DFT results

Compound & Symmetry & Method & Remark & Formation energy referenced to the Pnma phases of SrZrO$_{3}$ and BaZrO$_{3}$ [meV/atom] \\
\hline
Zr$_{4}$SrBa$_{3}$O$_{12}$ & No. 6 & PBE & - & 7.473 \\
Zr$_{4}$Sr$_{3}$BaO$_{12}$ & No. 6 & PBEsol0 & doubtful: it includes the strain energy of another functional's geometry & 8.513 \\
Zr$_{2}$SrBaO$_{6}$ & No. 31 & rigid-ion Morse (force field) & doubtful & 11.00 \\